First-principles data

At the PBEsol level, LaMgNO (space group Pmc21, #26) shows a K_0 of 85 GPa.
According to SOGGA, Al4CoRu2 (space group R-3m, #166) ([11-20] axis strained uniaxially by -1%) has a volume of 13.9 Å3/atom.